First-principles data

With r2SCAN+rVV10, we obtain for SrYCuTe3 [Pnma] an energy separation ΔE to the next valence band of 0.01 eV. Calculations on HfTi4Zn5 [P4/mmm] with DFT (r2SCAN) yield a shortest Ti–Zn distance of 2.70 angstrom and a shortest Hf–Zn distance of 2.84 angstrom. With r2SCAN+U, we obtain for triclinic SrVO₃ (strontium vanadium oxide) [P1̄] a B_0 of 69 GPa. Calculations on tetragonal Sr₁₀InRu₄O₂₀ (strontium indium ruthenium oxide) [I4/m] with DFT (r2SCAN) yield a mean atomic volume of 14.1 Å³ per atom.